Simulation summary

[r2SCAN+rVV10] a free-standing (111) film of 5 cation layers cut from polar orthorhombic (Pca21) Hf0.5Zr0.5O2, polar axis c, Hf and Zr in alternate planes, with 4 × (O added as a peroxide) on each face per 45 Å² cell (remark: not checked against measurements; includes the effect of the field from its faces' net charge): surface excess stress per side of the slab, parallel to the 7.14 Å cell axis (negative if compressive) = -1.03 N/m, excess stress per surface transverse to the 7.14 Å cell edge (positive values tensile) = -0.70 N/m, absolute off-diagonal in-plane component of the excess stress tensor per face, with one axis along the 7.14 Å cell edge = 0.80 N/m
[optB86b-vdW on r2SCAN geometries] Mo2C [Pbcn], Pd on C's site, rich limits set by the pure elements or spontaneous vacancies, ignoring other compounds (remark: not checked against measurements): dissolution energy of Pd from bulk Pd (Mo-rich) = 4.91 eV, dissolution energy of Pd from bulk Pd (C-rich) = 5.47 eV
[LAK on r2SCAN geometries] 4H-SiC (P63mc) with In on 0.781% of the C sites (3.8×10²⁰ cm⁻³), periodic array of neutral dopants, site beside 4 Si (hexagonal), at the undoped r2SCAN lattice, site symmetry 3m, no spin-orbit coupling (remark: not checked against measurements; another form is close in energy, and other methods may prefer it): computed mean energy of the lowest minority-spin In p level in the gap (above the valence band edge) = 1.24 eV, computed bottom of the lowest minority-spin In p level in the gap (above the valence band edge) = 1.22 eV, computed top of the lowest minority-spin In p level in the gap (above the valence band edge) = 1.26 eV, filling of the lowest minority-spin In p level in the gap = 100 %, share on In of the lowest minority-spin In p level in the gap = 31 %
[rev-vdW-DF2] clean Ru(0001) surface, band of the symmetric C-H stretch of CH3 bonded to C (2 modes per cell) at the reacting site after the step SiH3(NiPr2) → SiH3* + NiPr2*, 1.0 nm² supercell (remark: not checked against measurements; the product may have lower forms): surface-normal component of the infrared intensity per cell = 13 km/mol
[RPBE + transition-state theory with a kT/h prefactor] regular Hf-O bond near the interface of HfO2-covered GaN(0001), 1.4 Å into the amorphous HfO2 from interface 1, the Ga face, (0001), of GaN against HfO2, total charge 0, reaction: among the atoms of Hf-O + H2, a step that breaks H-H and forms O-H, Hf-H and Hf-H (remark: one path at one site in one model; a more direct path may be much lower; not checked against measurements): log10(k_forward [s⁻¹]), ZPE included, at 125 °C = 2.0, log10(k_forward [s⁻¹]), ZPE included, at 400 °C = 6.7, base-10 logarithm of the reverse rate constant (s⁻¹) including zero-point energy at 125 °C = 1.7, base-10 logarithm of the reverse rate constant (s⁻¹) including zero-point energy at 400 °C = 6.5
[r2SCAN molecular dynamics] monolayer MoS2 with O substituting for S at 2.9 per nm², recoil ejection of MoO from the surface, single trajectory, E_recoil = 19.29 eV, MoO with its bridging ligands kicked collectively along the outward normal, 4 Mo–S + 1 Mo–O + 2 O–Mo bonds to the surface, Mo depth 1.66 Å below the top atom, cell area 1.40 nm², 0 K, leaving fragment = kicked atoms + ligands still attached − any lost: Δz(t = 9.31 fs) of the outgoing fragment = 0.52 Å, Δz(t = 20.25 fs) of the outgoing fragment = 1.03 Å, Δz(t = 32.72 fs) of the outgoing fragment = 1.51 Å, Δz(t = 46.12 fs) of the outgoing fragment = 2.01 Å, Δz(t = 60.26 fs) of the outgoing fragment = 2.52 Å, Δz(t = 75.11 fs) of the outgoing fragment = 3.00 Å
[DFT (r2SCAN)] amorphous InGaO_x (In/Ga = 1/5), O atom (bonded to 1 In and 2 Ga; 3.40 Å from the defect) at an O vacancy holding two H (charge +2; as one H on metal and a hydroxyl; the missing O was bonded to 1 In and 2 Ga; nearest metals Ga at 1.8 Å, Ga at 1.9 Å, In at 2.3 Å, Ga at 3.1 Å and Ga at 3.3 Å) (remark: not checked against measurements; a learned potential made the glass; without the cell's charged background, about 0.2 eV higher per unit of positive charge; with the core hole its sign may differ): ΔEB(O 1s, initial state) with respect to the pristine-film O average = -0.09 eV, change in the atom's initial-state O 1s binding energy on introducing the defect = 0.09 eV
[DFT (PBEsol)] β-phase Si3N4 (0001) surface with areal densities of 6.0 NH2/nm² and 6.0 NH/nm², band of the antisymmetric N-H stretch of weakly hydrogen-bonded NH2 bonded to Si (2 modes per cell) at the reacting site after the step N-MoF5* + NH3 → N-MoF4(NH2)* + HF (earlier: MoF6 binds at N-H and loses F as HF; one surface proton had also moved), 1.5 nm² supercell (remark: not checked against measurements; the product may have lower forms): surface-normal component of the infrared intensity per cell = 14 km/mol
[DFT (PBEsol)] pristine GaN(10-10), band of the antisymmetric C-H stretch of CH3 bonded to N (mixed with the symmetric C-H stretch of CH3 bonded to N; the 3rd highest in wavenumber of 3 such; one mode per cell) at the reacting site after the step Hf(NMe2)4 → Hf(NMe2)3* + NMe2*, 1.0 nm² supercell (remark: not checked against measurements; the product may have lower forms; rough, from few k-points): infrared band strength per cell, summed over the two in-plane axes = 15 km/mol
[DD-RSH-CAM] ordered Mg0.5Zn0.5O [Pmc21], Ca_Mg center, atomically ordered alloy (remark: this charge state isn't settled): shortest Ca–O separation, defect charge +2 = 2.12 Å, off-center displacement of Ca (charge state +2) = 0.64 Å
[rev-vdW-DF2] α-cristobalite SiO2(101) with 4.9 single silanols per nm², band of the antisymmetric C-H stretch of CH3 bonded to O (4 modes per cell) at the reacting site after the step O-Hf(OMe)3* → O-HfH(OMe)2* + H2C=O (earlier: Hf(OMe)4 monomer binds at O-H and loses OMe as MeOH), 1.6 nm² cell (remark: the product may have lower forms): d_avg of the bonds involved in the stretching mode = 1.103 Å
[hybrid DFT (HSE06)] bixbyite In2O3 [Ia-3], Ga on In's site next to N on O's site, charge +3, spin 1, on the In site with 6 O at a mean 2.19 Å, about C1 symmetry, nucleus: In with 6 O at 2.09 to 2.48 Å, 3.36 Å from the atom with the most spin (remark: the ground state is unsure; the isotropic part lacks core polarization): smallest-magnitude principal component of the indium-115 hyperfine interaction = -0.53 MHz, ¹¹⁵In A-tensor principal component (middle in magnitude) = -1.18 MHz, ¹¹⁵In hyperfine A-tensor eigenvalue with the largest absolute value = 7.44 MHz
[HISS] V_O with added Se near the a-Al2O3/a-InGaZnO4 interface, 0.2 angstroms inside the InGaZnO4 (amorphous) from interface 1 (remark: one site in one model; the glass itself may hold the carrier; the passivant doesn't stay bonded at the defect; includes a wider rearrangement of the stack; its depth differs with its charge; the same calculation in HSE06 missed its lab check): (+4/+2) charge transition level above the a-InGaZnO4 VBM = 2.79 eV
[r2SCAN ΔSCF on r2SCAN+rVV10 geometries] bare monoclinic ZrO2(001), C atom (in C5H7O2; bonded to O and 2 C; one of 2 alike) of reacted acetylacetone (enol) (split into C5H7O2 (on Zr) and H (on O)), coverage 0.93 per nm² (remark: its lab check passed, but had no case like this; the surface is metastable, as it has a lower form; other products may be lower; less sure, as electrons probably drifted into a level that the hole pulls down): C 1s binding energy (referenced to the vacuum level of the adsorbate-free surface, calibrated to one measured line) = 292.94 eV
[RPBE//rev-vdW-DF2] reaction AlH2* + CuCl* → AlH2Cl* + Cu* on Al/Cu-terminated η2-CuAl(001) (axes b < c < a) (remark: the saddle is only one stage's, and another may be higher; DFT didn't follow the whole path): Ea relative to separately adsorbed reactants = 0.28 eV
[hybrid DFT (HSE06)] monoclinic HfO2, Y_Hf–In_Hf, charge -1, spin 1/2, about C1 symmetry, nucleus: Y with 7 O at 2.17 to 2.34 Å, part of the defect, 4.3 Å from the atom with the most spin (remark: this charge is never the stable one; the isotropic part lacks core polarization): isotropic hyperfine constant a of yttrium-89 = -1.50 MHz, Y-89 axial HFCC b (A∥ = a_iso + 2b) = -0.52 MHz
[PBEsol ΔSCF on HSE06 geometries] HfO2 on Si(001) with an interfacial SiO2 layer, Hf atom (bonded to 6 O at 2.02 to 2.31 Å; 2.2 Å from the defect's centre; 1.3 Å into the amorphous HfO2 from the SiO2/HfO2 interface nearest the channel's upper face) at an O vacancy (charge +2; 0.1 Å into the amorphous HfO2 from the SiO2/HfO2 interface nearest the channel's upper face) in a stack (remark: atoms' shifts narrowly missed their lab check; one small model of the interface; includes a wider rearrangement of the stack; atoms move off their sites; a final state kept from drawing electrons into an empty level; the frozen core made Hf's shifts 21% too large in test molecules): EB − ⟨EB⟩ for Hf 4f (average taken inside the amorphous HfO2 without the defect) = 0.29 eV, Hf 4f core-level shift in the initial-state approximation, relative to the average for atoms inside the amorphous HfO2 in the absence of the defect = 0.19 eV, ΔBE(Hf 4f), final-state component, w.r.t. avg. BE inside defect-free a-HfO2 = 0.10 eV
[DFT (r2SCAN)] amorphous Ga2O3, O atom (bonded to 3 Ga; 2.75 Å from the defect) at interstitial H (charge +1; as a hydroxyl; nearest metals Ga at 2.4 Å, Ga at 2.4 Å, Ga at 2.6 Å, Ga at 2.7 Å and Ga at 3.4 Å) (remark: such values missed their lab check; a learned potential made the glass): ¹⁷O quadrupole coupling constant (C_Q) = 6.24 MHz, electric-field-gradient (EFG) asymmetry η = 0.49
[DFT (r2SCAN)] ZrSi2 [Cmcm], K_Si center, lowest-energy inequivalent site, rich limits bounded by the elemental phases or spontaneous vacancy formation, competing compounds not considered (remark: not checked against measurements): dissolution energy of K from bulk K (Zr-rich) = 3.29 eV, dissolution energy of K from bulk K (Si-rich) = 4.08 eV
[DFT (r2SCAN)] amorphous Ga-Zn oxide (Ga:Zn = 1:5), O atom (bonded to 1 Ga and 3 Zn; to 3 Zn without the defect; 3.78 Å from the defect) at interstitial H (charge -1; as a hydroxyl; nearest metals Zn at 2.4 Å, Zn at 2.5 Å, Zn at 2.6 Å, Zn at 2.6 Å and Zn at 2.8 Å) (remark: not checked against measurements; a learned potential made the glass; it may ionize in a larger cell; metals trap two of the electrons, and in HSE06 such forms are almost never as stable as charge +1; includes a lasting rearrangement of the glass; without the cell's charged background, about 0.2 eV higher per unit of positive charge; with the core hole its sign may differ): ΔEB(O 1s, initial state) with respect to the pristine-film O average = 0.21 eV, change in the atom's initial-state O 1s binding energy on introducing the defect = 1.13 eV
[hybrid DFT (HSE06)] pseudomorphic Si0.5Ge0.5/Si(001), Ge atom (bonded to 3 Si at 2.38 to 2.42 Å and 1 Ge at 2.43 Å; 3.8 Å from the defect's centre; 0.7 Å into the Si0.5Ge0.5 from the interface) at a Ge vacancy (charge -1; spin moment 1 μB; 3.5 Å into the Si0.5Ge0.5 from the interface) in a stack (remark: one small model of the interface): q_IAO(Ge) in the ground state = -0.08 e
[PBEsol + non-self-consistent spin-orbit coupling on rescaled r2SCAN geometries] WC [P-6m2], substrate-free layer, 1.28 nm thick, parallel to the (0001) plane, 9 atomic layers, W-terminated on both sides, ordered N adlayer of 6.8 atoms/nm² on the top surface: electronic density of states D(EF) per atom of the conducting material = 0.297 states/(eV atom)
[DFT (r2SCAN)] Y on Ta's site in amorphous TaC, mean over sites (remark: not checked against measurements; a learned potential made the glass; some hops differ from the host atom's; sites were chosen for an easy hop of the host's atom): binding energy with an adjacent tantalum vacancy, positive when binding is favorable = 0.74 eV
[HSE06+D3(BJ)//r2SCAN+rVV10] a single Nb adatom on monolayer h-BN (remark: the same calculation in r2SCAN+rVV10 missed its lab check on metal adatoms): adatom adsorption energy, E_ads = E(slab+atom) − E(slab) − E(atom) = -0.907 eV